Computed values

With r²SCAN+rVV10, we obtain for a neutral v_Cd center in zinc-blende CdTe (Cd-rich regime) a formation energy of 2.77 eV. Calculations on interstitial Sr in tetragonal SrHfO3 (I4/mcm) (in the growth that favours it most) with r²SCAN with HSE06 band edges (remark: The perfect crystal gains by a distortion that a defect or a carrier set off in another calculation, so it is probably unstable at 0 K, and these numbers are for the undistorted form) yield a formation energy for EF in the middle of the band gap of 3.03 eV.